Simulation summary

r²SCAN+rVV10 predicts that Amm2 BaTiO3(100) on I4/m Ba2CaWO6(001) has an interface separation energy of 2.91 J/m2, a shortest nearest-neighbour distance across the interface of 1.83 Å and an interface dipole potential step ΔV of 2.59 eV.

r²SCAN+rVV10 predicts that rutile RuO2(110)/α-MoB(001) has an interface separation energy of 2.97 J/m2, a shortest nearest-neighbour distance across the interface of 1.38 Å and a ΔΦ (RuO2 relative to MoB) of 0.789 eV.